DFT results

ordered Mg0.125Zn0.875Se (#216), P_i, atomically ordered alloy by r2SCAN meta-GGA (remark: the spin is unsure; a lower state may be missing; the guest may have taken a host atom's site) -> no. of unpaired electrons for defect charge +3 0.0
C on Si's site near the interface of SiO2 on 4H-SiC(1-100), 0.3 Å into the 4H-SiC from interface 2, at a site bonded to 3 C + 1 O by TASK (remark: one site in one model; one charge is only metastable; the same calculation in HSE06 missed its lab check) -> defect level (0/-2) above EV of 4H-SiC 3.09 eV, defect level (-1/-2) above EV of 4H-SiC 3.24 eV
4H-SiC, C_Si-F_C, occupying the hexagonal Si and quasi-cubic (k) C sites, and after gaining an electron the hexagonal C and hexagonal Si sites, net magnetization 1 μB in charge state -2 and 0 μB in charge state -3, metastable in charge state -3 by DD-r²SCAN (remark: one charge is never the lowest (negative U); such values missed their lab check) -> Franck–Condon energy EFC in final charge state -2, from the ground-state geometry of initial charge state -3 0.48 eV, Huang–Rhys factor S for relaxation in charge state -2 from the geometry of charge state -3 11, effective harmonic phonon energy of the q = -2 potential energy curve in the -2/-3 configuration coordinate diagram 40 meV, Franck–Condon energy EFC in final charge state -3, from the ground-state geometry of initial charge state -2 0.50 eV, Huang–Rhys factor S for relaxation in charge state -3 from the geometry of charge state -2 11, effective harmonic phonon energy of the q = -3 potential energy curve in the -2/-3 configuration coordinate diagram 38 meV
monoclinic HfO2, Nb_Hf-V_O, charge -3, spin 1, on the O site with 3 Hf at a mean 2.08 Å, about C1 symmetry, nucleus: Nb with 4 O at 2.10 to 2.24 Å and 1 Hf at 2.78 Å, part of the defect and with the most spin by r²SCAN on HSE06 geometries (remark: transition-metal guests' couplings missed their lab check; the ground state is unsure; much of the isotropic part may be the PAW potential's error; the PAW potential put a test molecule's isotropic part far off; the orbital term is left out, and may be large; in a test radical the isotropic part was over 25% off the all-electron value) -> A_iso(⁹³Nb) -5.26 MHz
gas-phase ion-pair formation e⁻ + MnCp(CO)(NCMe) → MnCp(CO)⁻ + MeCN⁺ + e⁻, NCMe: acetonitrile by B2GP-PLYP-D3(BJ)//ωB97X-D3(BJ) (remark: not checked against measurements; a ground state's spin is unsure; spin-contaminated) -> 0 K thermochemical threshold energy 12.21 eV
α-cristobalite SiO2(101) with 4.9 single silanols per nm², reaction O-AlMe(OiPr)* + NH2 → O-AlMe(OCMe2)* + NH3 (hydrogen abstraction by a radical; following O-H* + AlMe2(OiPr) → O-AlMe(OiPr)* + CH4; the grafted Al is bonded to one O and one OH of the surface), 1.63 nm² cell by HSE06-D3(BJ)//r²SCAN+rVV10 (remark: not checked against measurements; depends by tenths of an eV on whether the radical is hydrogen-bonded; depends on whether the radical takes a hydrogen bond; the saddle may be that of another motion) -> forward barrier from the adsorbed state 0.17 eV, barrier height measured from the separated reactants -0.58 eV
cubic Sc2O3, Mg_Sc-V_O, charge +1, on the Sc site with 6 O at 2.08 to 2.16 Å, atom: O with 3 Sc at 2.06 to 2.14 Å and 1 Mg at 2.11 Å, 2.1 Å from the defect by HSE06 ΔSCF on r²SCAN geometries (remark: such values missed their lab check) -> O 1s XPS chemical shift relative to the defect-free host 0.18 eV
monoclinic ZrO2(-111) bearing 4.5 bridging OH per nm² (hydroxylated), reaction O-H* + Zr(MeCp)2Me(OMe) → O-Zr(MeCp)2Me* + MeOH (first ligand exchange), periodic cell with a 1.33 nm² cross section by rev-vdW-DF2//r²SCAN+rVV10 (remark: not checked against measurements; includes a rearrangement of the surface) -> adsorption energy prior to reaction (negative values indicate binding) -1.44 eV